First-principles data

Compound	System	Method	Remark	⁷¹Ga quadrupole coupling C_Q (eQV_zz/h) [MHz]
InGaZnO4 in the amorphous state	Ga atom (bonded to 4 O; 3.01 Å from the defect) at interstitial H (charge -1; as H on metal; nearest metals Zn at 1.7 Å, Zn at 1.8 Å, Ga at 3.0 Å, Ga at 3.0 Å and Zn at 3.2 Å)	LAK on r2SCAN geometries	such values missed their lab check; a learned potential made the glass; usually not the lowest form at this charge	-22.9